formula  method  size of the spin polarisation at Fermi level [%]
B2 NiMn  DFT (r2SCAN)  40
cubic perovskite PdEuH3  DFT (r2SCAN)  52